Simulation summary

| Formula | Space group | Case | expt. | Method | Remark | Result |
|---|---|---|---|---|---|---|
| zinc(II) oxide | Cmcm, #63 | - | ZnO (P63mc): saturation moment per atom 0.0045 μB (298 K, defect-induced magnetism, 480 nm thick film, maximum versus thickness; bulk is diamagnetic, SQUID magnetometry) | DFT-r2SCAN | - | net magnetic moment μ 0.00 μ_B/atom |
| Th3NiN2 | Cmcm, #63 | - | - | DFT-r2SCAN | - | net magnetic moment μ 0.00 μ_B/atom |
| VTi4N4 | I4/m, #87 | (130) surface | - | DFT-r2SCAN | - | specific surface energy 1.74 J/m^2 |
| ordered W0.5Mo0.5N2 | P2_12_12_1, #19 | - | - | DFT-r2SCAN | - | mean atomic volume 12.0 A^3/atom |
| SrRh2Ge4 | P21/c | - | - | DFT-r2SCAN | - | formation energy from the elements -0.56 eV per atom |
| Y2La4O9 | C2/m, #12 | - | - | r²SCANh | - | net magnetic moment μ 0.00 μ_B/atom |
| Fe2NiSiO6 | P-1, #2 | - | - | r²SCAN+U | - | FM stabilisation energy against the most favourable competing order -136 meV per magnetic atom |
| Fe2SnGe | P21 | - | - | DFT-r2SCAN | - | mass per unit volume 8.19 g/cm3; decomposition energy (negative if stable) 300 meV per atom; atomization energy per atom 3.87 eV per atom; N(E_F) 0.35 per eV per atom |
| CrCa3O4 | Pmmm, #47 | - | - | DFT-r2SCAN | - | maximum local moment m_max 2.52 μ_B; magnetic polarization J 0.00 T; FM stabilisation energy against the most favourable competing order -322.4 meV per magnetic atom |
| Al23KO34 | Amm2, #38 | - | - | HSE06, of the electrons alone, at long wavelengths | - | refractive index 1.686; optical anisotropy Δn 0.020 |
| Re4FeAlB2 | P-6m2 | - | - | DFT-r2SCAN | - | compression modulus 240 GPa |
| VSi2N4 | P6_3/mmc, #194 | - | - | DFT-r2SCAN | - | modulus of rigidity (G) 73 GPa; Young's modulus (Y) 178 GPa |
| Mo2MnO4 | Fd-3m, #227 | - | - | r²SCAN+U | not an altermagnet | current spin polarization along the optimal direction 0.00 %; maximum altermagnetic spin splitting 0.00 eV; average altermagnetic spin splitting 0.000 eV |
| V2PdMgO6 | P-1, #2 | - | - | r²SCAN+U | - | net magnetic moment μ 0.00 μ_B/atom |
| AlLaCa3As4 | Pbam, #55 | - | - | DFT-r2SCAN | - | net magnetic moment μ 0.00 μ_B/atom |
| WSnCoO6 | P2, #3 | - | - | r²SCAN+U+rVV10 | - | mean atomic volume 11.2 A^3/atom |
| Lu3CuO5 | P21/c | - | - | DFT-r2SCAN | - | mean atomic volume 14.4 A^3/atom |
| Cu2LaBaO4 | Pmma, #51 | - | - | DFT-HSE06 | - | net magnetic moment μ 0.00 μ_B/atom |
| TaMgN2 | R-3m, #166 | - | - | DFT-r2SCAN | - | formation energy from the elements -1.27 eV per atom |
| Ga3Ge2 | P-3m1, #164 | - | - | DFT-r2SCAN | - | mass per unit volume 5.67 g/cm3; decomposition energy (negative if stable) 46 meV per atom; atomization energy per atom 3.21 eV per atom; N(E_F) 0.22 per eV per atom |
| SnMn3N | Cmcm, #63 | - | - | DFT-r2SCAN | - | modulus of rigidity (G) 55 GPa; Young's modulus (Y) 137 GPa |
| hexagonal MnPtGa | P63/mmc | - | - | DFT-r2SCAN | - | calculated E_gap 0.00 eV |
| VSn2O4F | P2_1/c, #14 | - | - | r²SCAN+rVV10 | - | maximum local moment m_max 1.46 μ_B; magnetic polarization J 0.00 T; FM stabilisation energy against the most favourable competing order -2 meV per magnetic atom |
| B20 cobalt monosilicide | - | (210) surface, spin polarisation off | - | DFT-r2SCAN | - | specific surface energy 2.25 J/m^2 |